Simulation summary

amorphous Si$_4$O$_5$N$_2$ network, one He atom, at one cell's lowest site, centred 2.78 Å from the nearest atom of the undisturbed glass, closest contact He to O 2.80 Å | rev-vdW-DF2 on r2SCAN+rVV10 geometries (remark: not checked against measurements; a learned potential made the glass) | solution energy (from the free gas, negative if bound) -0.03 eV
a-Al$_2$O$_3$ (7.2 OH/nm²), C atom (bonded to 4 C) of intact adsorbed tBuCOOH, coverage 0.90 per nm² | r2SCAN+rVV10 (remark: one small patch, and a learned potential made the glass; the surface is metastable, as it has a lower form) | shortest bond length C-C 1.51 Å | longest bond length C-C 1.54 Å | height above the adsorbate-free surface's top heavy atom 2.0 Å
clean Pt(111), surface Pt atom (bonded to 9 Pt; level with the surface's top heavy atom; one of 16 alike) | PBEsol ΔSCF on r2SCAN+rVV10 geometries | core-level Pt 4f7/2 binding energy (from the Fermi level, calibrated to one measured line) 70.71 eV | core-level Pt 4f7/2 binding-energy shift (relative to the substrate's own line) -0.36 eV
clean (111) facet of Cu$_2$O, ordered monolayer of the sulfonic acid C12H26O3S (R-SO3H → RSO3* + H*, R = dodecyl, H* on a surface anion) | BEEF-vdW on rev-vdW-DF2 geometries (remark: not checked against measurements; a non-stoichiometric surface may be more stable; a small difference, which magnifies errors; at one density or more, not every molecule is bonded to the surface; at one density or more, protons moved, so the layer isn't quite the equation's product; at one density or more, includes a rearrangement of the surface) | reaction energy per added molecule (on going from 3.23 to 4.84 per nm², negative if favourable) -0.5 eV
splitting of chemisorbed Al(CH$_3$)Cl$_2$ into adsorbed Al(CH$_3$)Cl and a chlorine adatom on Al-terminated Al$_3$Ti(110) | rev-vdW-DF2 | Al-Cl distance in the transition state (breaking bond) 3.28 Å | magnitude of the transition state's imaginary frequency (rigid slab) 65 cm-1 | net Bader charge on the adsorbate in the transition state -1.30 e | zero-point correction to the forward barrier -0.01 eV
SnF4(001), reaction Sn* + 4 F* + CH3OH(g) → Sn vacancy + SnF3(OCH3)(g) + HF(g) at a top Sn atom (originally bonded to 6 F), 1.65 nm² cell | ωB97M-V//r2SCAN+rVV10 (remark: r2SCAN+rVV10 missed its lab check on which materials etch) | overall reaction energy per atom removed 4.51 eV
Ni in place of one Si atom 3.1 Å below the Si-terminated C54-TiSi2(111) surface, axes a < b < c | RPBE on rescaled rev-vdW-DF2 geometries (remark: the same calculation in rev-vdW-DF2 missed its lab check on pure metals; the clean surface is partly reconstructed; run without spin, though it may be magnetic) | substitution energy (Ni taken from ferromagnetic solid Ni, Si returned to solid Si) 0.33 eV | segregation energy (from the like site 4.4 Å deep, negative if this site is favored) -0.26 eV
fragmentation pathway [GaCl(NH$_2$)$_2$]⁺ → Ga(NH$_2$)$_2$ + [Cl]⁺ (gas phase) | ωB97M-V//ωB97X-D3(BJ) (remark: not checked against measurements) | dissociation energy at 0 K 8.23 eV
anatase polymorph of TiO$_2$ with 1 O-site vacancy and substitution of 1 Ti by Ca per 16 formula units, lowest arrangement found, stress-free, space group Pm | r2SCAN+rVV10 (remark: not checked against measurements; functionals give different space groups) | share of O in the valence band edge 0.94 | share of Ti in the valence band edge 0.06 | share of Ti in the conduction band edge 0.97
clean Mo(110), N atom (bonded to 2 C and Zr) of intact adsorbed Zr(NMe2)4, coverage 0.89 per nm² | r2SCAN on r2SCAN+rVV10 geometries | Bader charge of N (ground state) -1.29 e
ordered InAs$_{0.25}$P$_{0.75}$ (P$\bar{4}$3m, No. 215), Zn$_{\mathrm{i}}$ defect, an ordered alloy | DD-RSH-CAM | distance from the Zn atom to its nearest neighbour, P (charge +2) 2.50 Å
reduced-density amorphous InGaZnO$_4$ (ρ = 5.24 g cm⁻³), O atom (bonded to 2 In and 1 Ga; 3.34 Å from the defect) at an O vacancy holding one H (charge +1; as H on metal; the missing O was bonded to 1 In and 2 Zn; nearest metals In at 1.9 Å, Zn at 2.2 Å, Zn at 2.3 Å, Zn at 3.3 Å and In at 4.1 Å) | HSE06 on r2SCAN geometries (remark: such values missed their lab check; a learned potential made the glass; includes a lasting rearrangement of the glass) | quadrupole coupling C_Q of ¹⁷O 3.73 MHz
gaseous bis(dimethylamino)dimethylsilane (SiMe2(NMe2)2), Si atom (bonded to 2 N and 2 C), isolated molecule | PBEsol ΔSCF on r2SCAN+rVV10 geometries | core-level Si 2p3/2 binding energy (from the vacuum level, calibrated to one measured line) 105.91 eV | core-level Si 2p3/2 binding-energy shift (relative to Si bonded to 4 H in gaseous SiH4) -1.19 eV
amorphous InGaZnO_x (In/Ga/Zn molar ratio 1/3/6), O atom (neighbours Ga at 1.84 Å (which has 4 O), Ga at 1.90 Å (4 O), Zn at 2.12 Å (4 O)), defect-free, quenched sample 2 | HSE06 ΔSCF on r2SCAN geometries (remark: not checked against measurements; a learned potential made the glass) | core-level O 1s binding-energy shift (relative to its element's mean in the defect-free film) 0.40 eV
titanium replacing silicon at a (112)[1$\bar{1}$0] symmetrical tilt boundary in C11b MoSi$_2$, 1.22 solute atoms per nm² | r2SCAN + Landauer transport (remark: this method missed its lab check on pure metals' clean boundaries; may not be converged; sensitive to the cell, as the crystal has few channels) | specific resistance added to the clean boundary's -1.9 fΩ m² | specific resistance 12.9 fΩ m² | mean electron reflection probability 62.6 % | Landauer conductance per area 0.04854 ×10¹⁵ S/m²
bare TiN(100), reaction InMe3 → C3H8In* + H* (by C-H scission, on the surface's metal atoms; InMe3 = trimethylindium), 1.16 nm² cell | r2SCAN+rVV10 (remark: this method missed its lab check on barriers) | activation barrier (from the adsorbed state) 1.82 eV | transition-state energy (relative to the separated reactants) 0.33 eV